DFT results

| Formula | System | Theory | Remark | Arrhenius activation energy E_a with the adsorbed state as initial state, T = 250 °C [eV] | log10(k/s⁻¹) from the adsorbed state at 250 °C | log10(k_rev/s⁻¹) at 250 °C | Base-10 logarithm of the reactive sticking coefficient, 250 °C |
|---|---|---|---|---|---|---|---|
| amorphous SiO₂ surface with an OH density of 4.1 nm⁻² | reaction O-H* + HfI4 → O-HfI3* + HI at a full inhibitor layer of trimethoxy(propyl)silane (bound by Si(nPr)(OMe)3 + H* → SiC5H13O2* + CH4O; 2.8 per nm²), less one molecule per cell,, at a gas pressure of 10 Pa, in a 1.45 nm² simulation cell | transition-state theory on ωB97M-V//r2SCAN+rVV10 | not checked against measurements; one patch of a glass that a learned potential made; the slab has a lower form; with estimated vibrations | 0.74 | 6.0 | 8.1 | 0.0 |